DFT results

Formula	Symmetry	System	measured	Theory	Remark	Ionization potential [eV]
CsLi2Sb	Pmmn	(100) surface, 9.5 Å film	-	r²SCAN+SOC	-	3.37
Rb$_2$Na$_3$Br$_5$	C2/m, no. 12	(010) surface, 4.5 Å film	-	BEEF-vdW	-	6.08
HgZn$_4$Te$_5$	I$\bar{4}$m2, no. 119	(100) surface, 8.7 Å film	-	WC	-	5.10
MgCd3HgTe5	Cm	(010) surface, 9.2 Å film	-	HSE06	-	5.82
rutile SnO$_2$	-	(101) surface, 13.3 Å film	SnO2 (P42/mnm): ionisation energy = 7.9 eV	HSE06	-	8.28
BaBe$_2$N$_2$	I4/mcm, no. 140	(101) surface, 4.7 Å film	-	HSE06	-	3.27
CsGaBiH	P3m1, no. 156	(11$\bar{2}$0) surface, 13.6 Å film	-	LDA	-	3.86
BiGaO3	R-3	(11-20) surface, 10.3 Å film	-	r2SCAN	-	6.25
ZnGeN2	I-42d	(110) surface, 6.4 Å film	-	PBEsol	-	5.87
In$_2$AlAs$_3$	C2, no. 5	(100) surface, 6.3 Å film	-	r²SCAN+D3(BJ)	-	5.26
HfSnPtSe$_6$	R3, no. 146	2D slab, 3 layers	-	HSE06+D3(BJ)	-	6.23
Cs2OsO2F4	C2/m	(010) surface, 9.5 Å film	-	vdW-DF-cx	-	4.45
BaIn$_2$Te$_4$	P4/nbm, no. 125	(101) surface, 13.6 Å film	-	r2SCAN	-	5.44
CaMgCu$_2$P$_2$	P$\bar{3}$m1, no. 164	(11$\bar{2}$0) surface, 3.9 Å film	-	r2SCAN	-	4.00
PbAt2	R-3m	sheet, 2 layers	-	LAK	-	5.88
TiSi$_3$C$_4$	Cm, no. 8	(010) surface, 4.7 Å film	-	r2SCAN	-	4.82
Ga$_3$AlN$_4$	Cm, no. 8	(010) surface, 6.3 Å film	-	r2SCAN	-	6.06
In$_5$N$_2$As$_2$Sb	R3m, no. 160	(11$\bar{2}$0) surface, 8.0 Å film	-	r2SCAN	-	4.77
In6Ga2TeSe7	-	sheet	-	r²SCAN-L	doubtful	5.85
NiSiO$_3$	C2/c, no. 15	(001) surface, 4.9 Å film	-	r2SCAN	doubtful: the cells may differ in a second way, such as a distortion that only some of them made, so their differences needn't come from the stated change	6.00
Sr$_2$Bi$_2$O$_2$Se$_3$	C2/m, no. 12	(010) surface, 4.1 Å film	-	HSE12	-	5.83
RbAg$_2$Cl$_3$	Immm, no. 71	(010) surface, 8.2 Å film	-	HSE06	-	6.65
Sr$_2$ScO$_3$Cl	P4/nmm, no. 129	(100) surface, 8.1 Å film	-	HSE06	-	5.83
YGaSe$_2$	R$\bar{3}$m, no. 166	(11$\bar{2}$0) surface, 10.1 Å film	-	r2SCAN	-	4.00
Mo$_4$S$_5$Se$_2$Te	-	2D slab	-	r2SCAN	doubtful	5.49
YHOSe	P2$_1$/m, no. 11	(010) surface, 9.9 Å film	-	PBEsol	-	4.94
MgCN$_2$	R$\bar{3}$m, no. 166	(11$\bar{2}$0) surface, 8.2 Å film	-	HSE06	-	6.04
Cs$_2$Se	Fdd2, no. 43	(010) surface, 14.4 Å film	-	PBEsol+D3(BJ)	-	2.52
wolframite InNbO$_4$	-	(010) surface, 5.8 Å film	-	HSE03	-	8.07
Rb$_2$PBr$_5$	I4mm, no. 107	(100) surface, 7.7 Å film	-	WC	-	5.76
VTaO$_4$	P2$_1$/c, no. 14	(010) surface, 7.0 Å film	-	HSE06	-	7.10
CaSn$_2$S$_3$	I4/mmm, no. 139	(110) surface, 5.7 Å film	-	r2SCAN	-	4.44